Q: What does r2SCAN meta-GGA give for a Zn atom (bonded to 4 O; 2.58 Å from the defect) at interstitial H (charge -1; as a hydroxyl; nearest metals Ga at 2.4 Å, Zn at 2.5 Å, Zn at 2.6 Å, Ga at 2.8 Å and Ga at 3.0 Å) in non-crystalline In–Ga–Zn oxide with [In]:[Ga]:[Zn] = 1:1:4 (remark: such values missed their lab check; a learned potential made the glass; it may ionize in a larger cell; metals trap two of the electrons, and in HSE06 such forms are almost never as stable as charge +1)?
A: The C_Q (e²qQ/h) of ⁶⁷Zn is 13.7 MHz and the electric field gradient asymmetry parameter is 0.66.

Task: estimate the r2SCAN with semicore states result for an In atom (bonded to 4 O at 2.05 to 2.07 Å) in low-density a-InGaZnO4 (ρ = 4.75 g/cm³) (pristine, quenched model 2) (remark: such values missed their lab check, which had only other elements; a learned potential made the glass).
Answer: ¹¹⁵In NQCC (C_Q) 136 MHz

Q: What does r2SCAN on r2SCAN+rVV10 geometries give for P-doped 2H-WSe2 (P63/mmc, 6.25% of Se sites substituted, 2.0×10²¹ cm⁻³) (non-SOC calculation, bulk layered phase, ordered array of charge-neutral dopants, undoped lattice constants from r2SCAN+rVV10) (remark: not checked against measurements)?
A: The free-hole-to-acceptor ratio p/NA is 1.

Task: estimate the RPBE//rev-vdW-DF2 result for SiH3OC(CH3)(CHC(CH3)(O))* → SiH2OC(CH3)(CHC(CH3)(O))* + H* on Co(0001) (remark: the path may rise further; it probably has a faster way to split; only an estimate, as no saddle converged; further bonds break past the saddle).
Answer: energy of the activated complex relative to the reactant in the gas phase 0.68 eV

Q: What does r2SCAN meta-GGA give for ruthenium metal (P63/mmc, no. 194) (under uniaxial tension along [2-1-10], all other stress components relaxed) (remark: not checked against measurements)?
A: The nominal tensile strain at the stress maximum is 12.5 %.

Q: What does transition-state theory on rev-vdW-DF2//r2SCAN+rVV10 give for the etch step (*Ge)(*Si)(*SiF)SiF + HF(g) → (*Ge)(*Si)SiF2 + *SiHF (HF breaking the Si-Si dimer bond; Ge in place of one of the site's Si neighbours) on Si(100)-(2×1) surface with every surface dimer terminated by one F per atom (cell area 1.18 nm²) (remark: r2SCAN+rVV10 missed its lab check on barriers)?
A: The log10 r (r in s⁻¹ per free site) from the gas phase at 1 Torr, 25 °C is -15.5, the log10 r (r in s⁻¹ per free site) from the gas phase at 1 Torr, 250 °C is -7.5, the log10 r (r in s⁻¹ per free site) from the gas phase at 1 Torr, 600 °C is -3.1, the lg(k/s⁻¹) at 25 °C, reactant already adsorbed is -11.0, the lg(k/s⁻¹) at 250 °C, reactant already adsorbed is -0.9 and the lg(k/s⁻¹) at 600 °C, reactant already adsorbed is 4.4.

Task: estimate the DFT (PBEsol) result for wurtzite AlN with 25% Zn and 25% Ge on the cation sublattice (stress-free, Al24Zn12Ge12N48 SQS supercell, one configuration) (remark: not checked against measurements).
Answer: a 3.148 angstrom and unit-cell dimension along the c axis 5.105 angstrom

Q: What does r2SCAN+rVV10 give for the band of the antisymmetric Mo-C stretch of C bonded to Mo and O (mixed with the skeletal bend at C bonded to Mo and O; 2 modes per cell) at the reacting site after the step Mo(CO)6 → Mo(CO)5* + CO on NH2/NH-terminated β-Si3N4(0001) (6.0 NH2 nm⁻², 6.0 NH nm⁻²) (simulation cell of 1.5 nm²) (remark: the product may have lower forms)?
A: The mean length of the bonds involved in the stretch is 2.037 angstrom, the interatomic force constant along the bond axis, from the Cartesian Hessian is 4.7 eV/Å² and the participation of the named motion in the band is 64 %.

Task: estimate the rev-vdW-DF2//r2SCAN+rVV10 result for the reaction Zr* + F* + H2(g) → ZrH* + HF(g) at a top Zr atom (originally bonded to 6 F) on β-ZrF4(100) (1.54 nm² cell) (remark: not checked against measurements).
Answer: ΔE of ligand uptake 2.21 eV

Q: What does HSE06-D3(BJ)//r2SCAN+rVV10 give for the reaction [C7H17NO2Si]H* + Hf(NMe2)4 → [C7H17NO2Si]Hf(NMe2)3* + HNMe2 (Hf(NMe2)4 = tetrakis(dimethylamido)hafnium) at a full inhibitor layer of (3-aminopropyl)triethoxysilane (bound by APTES + H* → SiC7H18NO2* + C2H6O; 1.4 per nm²), less one molecule per cell, on amorphous SiO2 with 4.1 OH/nm² (supercell area of 1.45 nm²) (remark: not checked against measurements; one patch of a glass that a learned potential made; the slab has a lower form)?
A: The apparent activation energy relative to the separated reactants is -0.28 eV.

Task: estimate the rev-vdW-DF2//r2SCAN+rVV10 result for an inhibitor layer of pyridine (bound by pyridine → C5H4N* + ½ H2) on clean (110) surface of molybdenum (supercell area of 1.54 nm²) (remark: r2SCAN+rVV10 missed its lab check on layers' densities and losses).
Answer: reaction energy per added molecule from 0 to 0.7 per nm² -2.28 eV, reaction energy per added molecule from 0.7 to 1.3 per nm² -1.89 eV, reaction energy per added molecule from 1.3 to 2 per nm² -1.59 eV, reaction energy per added molecule from 2 to 2.6 per nm² -1.87 eV, reaction energy per added molecule from 2.6 to 3.3 per nm² -2.14 eV and reaction energy per added molecule from 3.3 to 3.9 per nm² -1.64 eV

Q: What does LC-ωPBE-D3(BJ)/SMD//B3LYP-D4 give for Si–O bond cleavage by HCl in the low-k organosilicate cluster model Si(CH3)(OH)2-OSiH3 in aqueous solution (explicit solvation by 3 extra waters, 1 molar etchant in preassociated form, associative channel) (remark: this method missed its lab check; in ωB97M-V/SMD it lies below a neighboring minimum, so is no barrier from that side)?
A: The ΔG(isolated reactants → transition state 2) for cleavage of the Si–O bond at 25 °C is 84.2 kJ mol⁻¹.

Q: What does r2SCAN-D4/SMD//B3LYP-D4 with no outer waters and a literature proton hydration energy give for the acid dissociation [NbOCl(OH)3(H2O)]⁻ ⇌ [NbOCl(OH)4]²⁻ + H⁺ in aqueous solution (remark: the same calculation in ωB97M-V/SMD missed its lab check; the method's mean absolute error on like measurements is 4.0 log units)?
A: The acid dissociation constant (pKa) at 25 °C is 10.0.

Q: What does DFT (PBEsol) give for the band of the antisymmetric Al-F stretch of F bonded to two Al (mixed with the motion of the slab's own bonds; one mode per cell) on amorphous Al2O3 slab bearing 7.2 F atoms per nm² of surface (simulation cell of 1.1 nm²) (remark: one small patch, and a learned potential made the glass)?
A: The mean length of the bonds involved in the stretch is 1.793 angstrom.

Q: What does HSE06 on r2SCAN geometries give for a Ga atom (neighbours O at 1.82, 1.88, 1.94, 2.00 and 2.01 Å; nearest metal Ga at 2.99 Å; 2.38 Å from the defect) at interstitial H (charge +1; as a hydroxyl; nearest metals Ga at 2.4 Å, Ga at 2.5 Å, In at 2.5 Å, In at 2.6 Å and Ga at 3.1 Å) in non-crystalline In-Ga oxide of metal composition In:Ga = 1:1 (remark: such values missed their lab check; a learned potential made the glass)?
A: The ⁷¹Ga quadrupolar coupling constant C_Q is -18.2 MHz and the electric field gradient asymmetry parameter is 0.46.

Q: What does HSE06 hybrid DFT give for a C interstitial defect in zinc(II) oxide (remark: a lower state may be missing; a further charge may be stable; this method missed its lab check)?
A: The highest stable charge q is 4 e and the lowest stable charge state is 0.00 e.

Task: estimate the rev-vdW-DF2 result for the surface reaction SiF4(ads) → SiF3(ads) + F(ads) on C49-TiSi2(021) with Si termination (lattice parameters a < c < b) (remark: DFT didn't follow the whole path).
Answer: d(F–Si) at the transition state for the bond being cleaved 1.73 angstrom, absolute value of the transition-state imaginary frequency, frozen slab 58 cm⁻¹, net charge on the adsorbate at the saddle point (Bader partitioning) -0.42 e and ZPE correction to the forward barrier -0.03 eV

Task: estimate the HSE06 on r2SCAN+rVV10 geometries result for the polar Pca2₁ phase of ZrO2 with 6.25 cat.% Sc and compensating vacancies on 1.56% of O sites (film orientation (111), biaxial strain +1%, one Zr30Sc2O63 SQS, switching path: uniform, via Pbcm, oxygen through the cation planes) (remark: not checked against measurements).
Answer: energy barrier for polarization reversal 168.4 meV per formula unit

Q: What does transition-state theory on ωB97M-V//PBE0-D3(BJ) with Lindemann falloff give for the gas-phase reaction AlH2(dmap) → AlH2(CH3N(CH2)CH3) + CH3CHO (dmap: 1-dimethylamino-2-propoxide) (remark: this method missed its lab check on main-group rates; the saddle lies below the separated products)?
A: The log10 k (s⁻¹) at 300 °C in 100 Pa N2 is -8.5.

Task: estimate the rev-vdW-DF2 result for the reaction CO* → C* + O* on Al/Ni-terminated NiAl(110) (remark: this method missed its lab check).
Answer: intrinsic activation energy of the surface step, from the adsorbed reactant 1.56 eV and energy of the activated complex relative to the reactant in the gas phase 0.28 eV

Task: estimate the RPBE//rev-vdW-DF2 result for Pt(CH3)* → Pt* + CH3* on the Si-terminated PtSi(011) surface (b < a < c) (remark: this method puts whole depositions too far uphill).
Answer: reaction energy E_rxn, non-interacting separate adsorbates -0.22 eV

Q: What does ωB97M-V//r2SCAN+rVV10 give for atomic H adsorbed on hydroxylated monoclinic HfO2(-111), with 2.3 terminal OH and 2.3 bridging OH per nm² (coverage of 0.76 nm⁻²) (remark: not checked against measurements; a bond of the surface opens)?
A: The energy of adsorption, negative when adsorption is favorable is -0.63 eV and the adsorption energy referenced to half a gas-phase H2 molecule is 1.73 eV.

Q: What does HSE06 on r2SCAN geometries give for an In atom (bonded to 5 O; to 6 O without the defect; 3.68 Å from the defect) at an O vacancy holding two H (charge +2; as one H on metal and a hydroxyl; the missing O was bonded to 1 In, 1 Ga and 1 Zn; nearest metals Ga at 1.8 Å, Zn at 2.1 Å, In at 2.1 Å, Ga at 3.0 Å and Zn at 3.6 Å) in non-crystalline In–Ga–Zn oxide with [In]:[Ga]:[Zn] = 2:1:1 (remark: such values missed their lab check, which had only other elements; a learned potential made the glass; includes a lasting rearrangement of the glass)?
A: The ¹¹⁵In NQCC (C_Q) is -233 MHz.

Q: What does RPBE on rescaled r2SCAN geometries give for a free-standing 0.37 nm thick (10-10) film of NbSi2 (P6222) (5 atomic layers, both faces Si-terminated and cut 0.66 Å above the next Si layer, 300 K, current along [0001]) (remark: not checked against measurements; very sensitive to the Fermi level)?
A: The ballistic conductance per unit width at E − EF = -0.2 eV is 2.06 G₀/nm, the ballistic conductance per unit width at E − EF = -0.1 eV is 1.72 G₀/nm, the ballistic conductance per unit width at E − EF = +0.1 eV is 2.40 G₀/nm and the ballistic conductance per unit width at E − EF = +0.2 eV is 2.94 G₀/nm.